First-principles data

Task: estimate the r²SCAN result for Rb3PdF5 (P4/mbm).
Answer: c-axis electron effective mass 36 m_e